First-principles data

Crystal	Space group	Case	experiment	Functional	Remark	Result
bare W(110)	-	inhibitor layer of methoxytrimethylsilane (bound by SiMe3(OMe) → SiC4H11O* + ½ H2), 1.48 nm² cell	-	RPBE//r2SCAN+rVV10	r2SCAN+rVV10 missed its lab check on layers' densities and losses; a molecule has in effect broken	reaction energy per added molecule (from 1.3 to 2 per nm²) 0.55 eV; reaction energy per added molecule (from 2 to 2.7 per nm²) 1.49 eV; reaction energy per added molecule (from 2.7 to 3.4 per nm²) 3.67 eV
an extra La atom in hydrogenated amorphous carbon (a-C:H) with 36% H	-	charge +1, Fermi level at mid-gap, mean over cells' lowest sites	-	HSE06 on r2SCAN geometries	not checked against measurements; the glass is a bond-switching model; the glass settled further in some cells	solution energy (against a free La atom) -3.09 eV
ligand-transfer intermediate in the gas-phase reaction ZrCl₄ + Al(C₂H₅)₃ → Zr(C₂H₅)Cl₃ + Al(C₂H₅)₂Cl	-	singlet, both breaking and forming bonds present	-	PW6B95-D3(BJ)//ωB97X-D3(BJ)	not checked against measurements	enthalpy at 298 K relative to the separated reactants -98.2 kJ/mol
gaseous ScCl	-	name: scandium monochloride	-	ωB97M-V//ωB97X-D3(BJ)	a ground state's spin is unsure; spin-contaminated	change in the anion's energy on relaxing from the neutral's geometry -0.13 eV
polar orthorhombic (Pca21) ZrO₂ with Ba on 3.12% of the cation sites and compensating vacancies on 1.56% of the O sites	-	single-domain (111) epitaxial film at +1% in-plane biaxial strain, single Zr₃₁BaO₆₃ SQS, 1 ∥ long axis, 3 ∥ polarization defined relative to the fluorite phase	-	DFT-PBEsol	not checked against measurements	piezoelectric constant e33 -1.42 C/m²; piezoelectric constant e31 -1.80 C/m²; piezoelectric constant e32 -1.95 C/m²; piezoelectric constant e15 -0.34 C/m²; piezoelectric constant e24 0.68 C/m²
H atom transfer from adsorbed CH₂C(CH₂)NH to the Si-terminated NiSi₂(111) surface, leaving CH₂C(CH₂)N*	-	-	-	harmonic transition-state theory on RPBE//rev-vdW-DF2	-	log10 of the forward rate constant in s⁻¹ (200 °C) -0.4; log10 of the forward rate constant in s⁻¹ (300 °C) 2.0; log10 of the forward rate constant in s⁻¹ (400 °C) 3.7; log10 of the backward rate constant in s⁻¹ (300 °C, per site at unit coverages) 4.4
aluminium	Fm3̄m	isobaric, 8 GPa hydrostatic pressure	Al (Fm-3m) at ambient pressure: a = 4.05 Å (pure aluminum)	RPBE	-	lattice constant a 3.947 Å
Zr on W's site beside O on Se's site in free-standing monolayer 2H-WSe2	-	-	-	rev-vdW-DF2	not checked against measurements	binding energy (positive if they attract) (between neutral defects) 0.50 eV
amorphous indium gallium zinc oxide with an atomic ratio of In:Ga:Zn = 4:1:1	-	In atom (neighbours O at 2.10, 2.16, 2.18, 2.21 and 2.48 Å; nearest metal Zn at 3.11 Å; 5.29 Å from the defect) at an O vacancy holding one H (charge 0; as H on metal; the missing O was bonded to 2 In, 1 Ga and 1 Zn; nearest metals Zn at 2.0 Å, In at 2.3 Å, In at 2.3 Å, Ga at 2.3 Å and Ga at 3.3 Å)	-	DFT-r2SCAN	a learned potential made the glass; it may ionize in a larger cell; this form is never the stable one in HSE06	net s spin on the atom (in its PAW sphere) 0.034 electrons; net p spin on the atom (in its PAW sphere) 0.023 electrons; net d spin on the atom (in its PAW sphere) 0.007 electrons
amorphous HfO2 with 6.7 OH per nm²	-	reaction O-H* + HfCp(NMe2)3 → O-Hf(C5H5)(NMe2)2* + HNMe2 (HfCp(NMe2)3 = (cyclopentadienyl)tris(dimethylamido)hafnium) at a full inhibitor layer of hexanethiol (bound by HexSH + OH* → C6H13S* + H2O; 4.2 per nm²), less one molecule per cell,, 1.19 nm² cell, gas at 10 Pa	-	transition-state theory on r2SCAN+rVV10	not checked against measurements; a surface atom is drawn up, over an unknown barrier; an unconfirmed saddle; one patch of a glass that a learned potential made; with estimated vibrations	log10 of the net rate per site in s⁻¹, ignoring competing reactions (150 °C) -19.8; log10 of the net rate per site in s⁻¹, ignoring competing reactions (250 °C) -17.4; log10 of the net rate per site in s⁻¹, ignoring competing reactions (350 °C) -15.8
the gas-phase dissociation dmamp → (CH3)2NCH2C(O)CH3 + CH3	-	parent molecule: 1-dimethylamino-2-methyl-2-propoxyl radical	-	r2SCAN-D4//ωB97X-D3(BJ)	not checked against measurements	bond dissociation energy at 0 K 0.33 eV
amorphous In-Ga-Zn oxide (In:Ga:Zn = 1:3:2)	-	O atom (bonded to 1 In and 2 Ga; 3.11 Å from the defect) at an O vacancy (charge 0; the missing O was bonded to 2 In and 1 Ga; nearest metals Ga at 1.6 Å, In at 1.7 Å, In at 2.2 Å, Zn at 2.7 Å and Ga at 2.7 Å)	-	HSE06 on r2SCAN geometries	such values missed their lab check; a learned potential made the glass	quadrupole coupling C_Q of ¹⁷O 6.27 MHz
BaPt	P63/mmc	r2SCAN structure	-	HSE06 + Boltzmann transport with a constant relaxation time	the same calculation in r2SCAN missed its lab check on Hall coefficients for a constant mean free path; a component's sign depends on the scattering that is assumed	ordinary weak-field Hall coefficient at 295 K (negative if electron-like) (field along a) 26.4 ×10⁻¹⁰ m³/C; ordinary weak-field Hall coefficient at 295 K (negative if electron-like) (field along c) 7.22 ×10⁻¹⁰ m³/C; ordinary weak-field Hall coefficient at 295 K (negative if electron-like) (averaged over directions) 20.0 ×10⁻¹⁰ m³/C
a-Si₃N₄ surface bearing 4.3 NH₂ groups and 4.3 NH groups per nm²	-	reaction [C2H2N3]* + Hf(NMe2)4 → NMe2* + [C2H2N3]Hf(NMe2)3 (Hf(NMe2)4 = tetrakis(dimethylamido)hafnium) at a full inhibitor layer of 1,2,4-triazole (bound by triazole + NH2* → C2H2N3* + NH3; 3.4 per nm²), 10 Pa gas pressure, 1.16 nm² cell	-	transition-state theory on HSE06-D3(BJ)//r2SCAN+rVV10	not checked against measurements; its edge-sharing tetrahedra may be unusually reactive; one patch of a glass that a learned potential made; the slab has a lower form; with estimated vibrations	log10 of the net rate per site in s⁻¹, ignoring competing reactions (150 °C) -16.2; log10 of the net rate per site in s⁻¹, ignoring competing reactions (250 °C) -14.4; log10 of the net rate per site in s⁻¹, ignoring competing reactions (350 °C) -13.1
peroxide-type STH defect (q = +2) in a-InGaZnO (In/Ga/Zn = 3/1/2)	-	location: within a few Å of O (VBM site), original bonds: Zn 1.93 Å, Zn 1.95 Å, Zn 2.12 Å, In 2.22 Å	-	HISS	a learned potential made the glass; not checked against measurements, and a related check on crystals missed; a single hole may be bound too weakly; one site in one model	effective correlation energy U 0.15 eV
amorphous In-Zn-O with In:Zn = 1:3	-	Zn atom (neighbours O at 1.97, 1.98 and 2.01 Å; H at 1.67 Å; nearest metal Zn at 2.69 Å; 1.67 Å from the defect) at interstitial H (charge -1; as H on metal; nearest metals Zn at 1.7 Å, Zn at 1.7 Å, Zn at 2.6 Å, Zn at 2.6 Å and Zn at 2.7 Å)	-	HSE06 ΔSCF on r2SCAN geometries	not checked against measurements; a learned potential made the glass; usually not the lowest form at this charge; without the cell's charged background, about 0.2 eV higher per unit of positive charge	core-level Zn 2p binding-energy shift (relative to its element's mean in the defect-free film) 0.10 eV